DFT results

PBEsol gives ordered YNaSTe0.5Se0.5 (Amm2, #38) a directionally averaged hole effective mass (harmonic mean) of 0.331 m0, a polycrystalline shear modulus in the Voigt-Reuss-Hill approximation of 32.20 GPa, a VRH-averaged elastic modulus E of 80.74 GPa, a highest phonon frequency at q = 0 for the cell used in the calculation of 297.5 cm-1, a formation energy referenced to the Cmmm phases of YNaSSe and YNaSTe of 2.019 meV atom⁻¹ and a Poisson's ratio (Voigt–Reuss–Hill average) of 0.254. PBEsol+D3(BJ) predicts that LiAgAl2Se3Te (P1, #1) has a directionally averaged hole effective mass (harmonic mean) of 1.476 m0. LDA gives Cd2Sc2O5 (R3m) a directionally averaged hole effective mass (harmonic mean) of 0.845 m0. LDA predicts that Cu2AgVTe4 (P-42m, #111) has a directionally averaged hole effective mass (harmonic mean) of 0.375 m0, a polycrystalline shear modulus in the Voigt-Reuss-Hill approximation of 17.78 GPa, a VRH-averaged elastic modulus E of 45.59 GPa, a highest phonon frequency at q = 0 for the cell used in the calculation of 286.3 cm-1, a Poisson's ratio (Voigt–Reuss–Hill average) of 0.282 and a longitudinal acoustic velocity (polycrystalline average) of 2.982 km/s. TASK gives PbB2SeS3 (C2, #5) a directionally averaged hole effective mass (harmonic mean) of 0.527 m0. MS1 gives ordered Ba0.5Sr0.5F2 (P4/mmm, #123) (remark: doubtful) a directionally averaged hole effective mass (harmonic mean) of 3.172 m0. GAM gives CsNO2 (Imm2, #44) (remark: doubtful) a directionally averaged hole effective mass (harmonic mean) of 2.878 m0. PBEsol gives Zn6S2Te3Se (Cm) a directionally averaged hole effective mass (harmonic mean) of 0.206 m0, a polycrystalline shear modulus in the Voigt-Reuss-Hill approximation of 26.85 GPa, a VRH-averaged elastic modulus E of 69.89 GPa, a Poisson's ratio (Voigt–Reuss–Hill average) of 0.302 and a longitudinal acoustic velocity (polycrystalline average) of 4.224 km/s. PBEsol gives AgSiSb (R3m, #160) (remark: doubtful: the gap is so narrow that the bands may be inverted) a directionally averaged hole effective mass (harmonic mean) of 0.208 m0. r2SCAN predicts that ordered Ge0.8Sn0.2S0.2Se0.8 (R3m, #160) (remark: doubtful: it relaxed to a cell whose proportions differ from the given one's by over 8%) has a directionally averaged hole effective mass (harmonic mean) of 0.321 m0. r2SCAN gives Ti4Pt4In2BiSb (I-4, #82) a directionally averaged hole effective mass (harmonic mean) of 0.732 m0, a highest phonon frequency at q = 0 for the cell used in the calculation of 258.6 cm-1 and a formation energy referenced to the I-42d phases of Ti2Pt2InSb and Ti2Pt2InBi of 0.766 meV atom⁻¹. r2SCAN gives CdCN2 (I-4m2) a directionally averaged hole effective mass (harmonic mean) of 0.915 m0. r2SCAN gives MgTiO3 (C2/m) a directionally averaged hole effective mass (harmonic mean) of 2.534 m0. AM05 gives BaSnPbO3 (Cc) a directionally averaged hole effective mass (harmonic mean) of 0.645 m0 and a formation energy referenced to the C2/c phases of BaSn2O3 and BaPb2O3 of -8.324 meV atom⁻¹. TASK predicts that SnSi5 (I-4m2) has a directionally averaged hole effective mass (harmonic mean) of 0.180 m0. r2SCAN gives ordered LaTa0.5Nb0.5Se4 (C2, #5) a directionally averaged hole effective mass (harmonic mean) of 0.338 m0.